| Compound | Space group | System | Theory | Remark | ΔE_sub [eV] |
|---|---|---|---|---|---|
| Al2Ti5N3 | R-3m, No. 166 | Hf replacing Ti (Hf(Ti)) (site 2 of 3), 1 in 20 | PET-OMat-S (machine-learned potential) | - | 0.33 |
| CuTlS | P4/nmm, No. 129 | Zn replacing Cu (Zn(Cu)), 1 in 8 | r2SCAN+rVV10 | - | -0.13 |
| ZnCuAgSiTe4 | I-4, No. 82 | B replacing Si (B(Si)), 1 in 4 | DFT-HSE06 | doubtful: it includes the strain energy of another functional's geometry | 1.64 |
| CdCuAgSiTe4 | I-4, No. 82 | Au replacing Cd (Au(Cd)), 1 in 5 | DFT-PBEsol | - | 0.78 |
| Ta5Mo3 | I4mm | Zr substituting for Ta (site 1 of 4), 1 in 20 | DFT-r2SCAN | - | 0.68 |
| gallium(III) antimonide (GaSb) | - | Cu replacing Ga (Cu(Ga)), 1 in 16 | PET-MAD-S 1.6 (machine-learned potential) | - | 1.06 |
| CuCa4 | Pm-3m, No. 221 | Pd replacing Cu (Pd(Cu)), 1 in 8 | DFT-PBEsol | doubtful | -1.54 |
| WSi2C3 | P3m1, No. 156 | N replacing C (N(C)) (next to 4 Si), 1 in 12 | SevenNet-l3i5 (machine-learned potential) | - | -1.19 |
| Hf3Te2 | I4/mmm, No. 139 | Ta replacing Hf (Ta(Hf)) (13-fold site), 1 in 15 | HSE06+D3(BJ) | - | 0.96 |
| Cs2K2ZnSb2 | R-3m | Ge substituting for Sb, 1 in 8 | DFT (LDA) | doubtful: it includes the strain energy of another functional's geometry | 1.86 |
| hexagonal lithium potassium sulphate | - | N replacing O (N(O)) (2-fold site), 1 in 24 | mBEEF | doubtful: it includes the strain energy of another functional's geometry | 5.37 |
| Cu3Al | Pm-3n | Ge substituting for Al, 1 in 8 | DFT-PBEsol | - | 0.41 |
| In5Y4La | P4/mmm, No. 123 | Sc replacing Y (Sc(Y)) (site 1 of 2), 1 in 16 | DFT-r2SCAN | - | 0.25 |
| L12 Ir3Nb | - | Zn replacing Nb (Zn(Nb)), 1 in 8 | DFT-PBEsol | doubtful | 2.21 |
| niobium subcarbide (Nb2C) | P-3m1, No. 164 | Fe replacing Nb (Fe(Nb)), 1 in 18 | DFT-HSE06 | - | 3.73 |
| L12 Ni3Cr | - | Mn replacing Cr (Mn(Cr)), 1 in 8 | DFT-PBEsol | - | -0.44 |